DFT results

SrLaNSe [No. 29] was studied in r²SCAN, where its electron effective mass equals 0.73 m_e.
Within HISS+SOC, a nanosheet of ScSbSe2Te [No. 8] (1-layer) is found to have a calculated lowest direct bandgap of 1.669 eV.
the ordered InP0.75Sb0.25 (11-20) surface [No. 160] (6.4 Å thick film) was studied in GGA-PBEsol, where its EA equals 4.6 eV.
the Yb-Hg-Sn compound YbHgSn [No. 186] was studied in TM (remark: doubtful), where its mean density of states in a window of roughly ±0.2 eV centred on EF equals 0.161 states/eV per atom.
The V_Nb^0 defect in ScNbSi (scandium niobium silicide) [No. 129] (cell size N_atoms = 24) was studied in BEEF-vdW (remark: doubtful: the average over energy may be far from the value at the Fermi level itself, and can even change the other way), where its mean density of states in a window of roughly ±0.4 eV centred on EF equals 0.811 states/eV per atom.
A (100) slab of Ta-Nb-W-Mo compound Ta2NbW2Mo4 [No. 12] (12.8 Å thick film) was studied in GGA-PBEsol, where its mean density of states in a window of roughly ±0.2 eV centred on EF equals 0.747 states/eV per atom.
Within GGA-PBEsol, the N_i^0 defect in Ni-Au-Zn compound NiAu2Zn [No. 123] (supercell size: 32 atoms, reference: pure elements) is found to have an energy of formation of 2.0 eV.
The (110) surface of B2CS [I-42d] (5.8 Å film) was studied in r2SCAN+rVV10, where its EA equals 4.1 eV.
RbCuO2 (rubidium copper oxide) [No. 11] was studied in SCAN0, where its calculated bandgap equals 4.1 eV.
Bi3PS3 [No. 11] was studied in GGA-PBEsol (remark: doubtful: the gap is so narrow that the bands may be inverted), where its mh* (harmonic average over directions) equals 0.123 m_e.
the Hf-Pd-Zn compound HfPd4Zn5 [No. 123] was studied in HSE12, where its calculated bandgap equals 0.0 eV.
InAl3Te2S2 [No. 8] was studied in HSE06+D3, where its calculated bandgap equals 0.6 eV.
IrRhAu4Zn10 [Cmmm] was studied in SCAN+rVV10, where its mean density of states in a window of roughly ±0.4 eV centred on EF equals 0.261 states/eV per atom.
the ordered GaP0.5Sb0.5 (010) surface [No. 12] (5.5 Å thick film) was studied in r²SCAN, where its surface energy σ equals 0.6 J/m^2.
Within r2SCAN+rVV10, a (0001) slab of Cu-Sn compound Cu2Sn3 [No. 194] (12.6 Å thick film) is found to have a vacuum work function of 4.4 eV.
A (100) slab of VNiSi (vanadium nickel silicide) [No. 62] (5.9 Å thick film) was studied in GGA-PBEsol, where its mean density of states in a window of roughly ±0.2 eV centred on EF equals 0.751 states/eV per atom.
Within rMS-RPBEl, the Sb_As^0 defect (site 2 of 3) in Ga6As5Sb [No. 25] (supercell size: 24 atoms, reference: pure elements) (remark: doubtful: it includes the strain energy of another functional's geometry) is found to have an energy of formation of 0.7 eV.
Cd5S3SeTe [Imm2] was studied in r²SCAN (remark: doubtful), where its mh* (harmonic average over directions) equals 0.610 m_e.
The P_As defect in InAsS [No. 11] (1 out of 8) was studied in r2SCAN-L (remark: doubtful: it includes the strain energy of another functional's geometry), where its ΔE_sub equals 0.2 eV.
Within GGA-PBEsol, the Ag-Au-Al compound Ag4Au4Al [No. 8] is found to have a calculated bandgap of 0.0 eV.
A (001) slab of La-Sn compound LaSn [No. 63] (11.0 Å thick film) was studied in HSE, where its vacuum work function equals 3.2 eV.
A (11-20) slab of In3Te2 (indium telluride) [No. 166] (6.5 Å thick film) was studied in GGA-PBEsol, where its mean density of states in a window of roughly ±0.2 eV centred on EF equals 0.327 states/eV per atom.
Within r²SCAN, ordered SnS0.2Te0.8 [No. 12] is found to have a unit-cell edge length a of 7.673 Å, a b-axis lattice constant of 4.430 Å and a c-axis length of 18.17 Å.
Within r2SCAN+rVV10, the Cu_i^0 defect in Li2ScMnS4 (lithium scandium manganese sulfide) [No. 10] (cell size N_atoms = 32) is found to have a mean density of states in a window of roughly ±0.4 eV centred on EF of 0.200 states/eV per atom, a DOS spin polarization near EF of 99.24 %, a net spin magnetisation per cell of 17 Bohr magnetons and a largest local spin magnetic moment μ_spin of 4.162 Bohr magnetons.